Q: What does r2SCAN+rVV10 give for P1 Si1 (R3m)?
A: The ratio of bulk to shear moduli (K/G) is 1.35, the compressional wave velocity is 5.93 km/s, the transverse acoustic velocity is 3.62 km/s, the average elastic wave velocity vm is 4.00 km/s, the θ_Debye is 435 K and the minimum lattice thermal conductivity is 0.98 W/(m K).

Task: estimate the DFT (r2SCAN) result for Ag1 Al3 Sc4 (Pmmm).
Answer: volume per atom 19.5 Å³/atom

Q: What does DFT (r2SCAN) give for Au1 Si2 Y2 (P4/mbm)?
A: The optical absorption per unit volume of a small spherical particle in water between 400 and 700 nm is 13 μm²/μm³ and the optical absorption per unit volume of a small spherical particle in water between 700 and 1350 nm is 5.8 μm²/μm³.

Q: What does DFT (r2SCAN) give for Pd1 S1 Sb1 (Pca2_1)?
A: The formation energy is -0.42 eV/atom.

Task: estimate the r2SCAN+rVV10 result for La2 O1 Sc1 Y1 (P4/mmm).
Answer: lanthanum 5d occupation number per atom 2.4, normalized first moment of the occupied La 5d projected density of states about EF -1.06 eV, lanthanum 4f occupation number per atom 0.1, normalized first moment of the occupied La 4f projected density of states about EF -1.13 eV, yttrium 4d occupation number per atom 1.9 and normalized first moment of the occupied Y 4d projected density of states about EF -0.84 eV

Task: estimate the DFT (r2SCAN) result for Ga1 Pd5 Se1 (P4/mmm).
Answer: bulk modulus K 147 GPa

Q: What does r2SCAN+rVV10 give for the 121Sb Mössbauer spectrum of BaCaCdSb2 (Cmc21)?
A: The mean isomer shift δ with respect to InSb is 0.98 mm/s.

Task: estimate the r2SCAN+U result for Li2 O4 Ti1 V1 (P2/m).
Answer: net magnetic moment μ 0.00 μB per atom

Q: What does DFT (r2SCAN) give for Au6 Pd2 V1 (C2/m)?
A: The vanadium 3d occupation number per atom is 3.7, the normalized first moment of the occupied V 3d projected density of states about EF is -1.72 eV, the palladium 4d occupation number per atom is 9.4, the normalized first moment of the occupied Pd 4d projected density of states about EF is -2.59 eV, the gold 5d occupation number per atom is 9.7 and the normalized first moment of the occupied Au 5d projected density of states about EF is -4.48 eV.

Task: estimate the DFT (r2SCAN) result for S8 Sc5 Tl1 (C2/m).
Answer: effective mass of electrons 0.80 m_e

Q: What does DFT (r2SCAN) give for Sn5 Sr3 Zn6 (Pmmn)?
A: The shortest Zn–Zn distance is 2.61 angstrom, the distance between the nearest zinc and tin atoms is 2.69 angstrom and the distance between the nearest strontium and tin atoms is 3.38 angstrom.

Task: estimate the DFT (r2SCAN) result for In2 Sn1 Zn2 (P2/m).
Answer: N(EF) with SOC 0.38 per eV per atom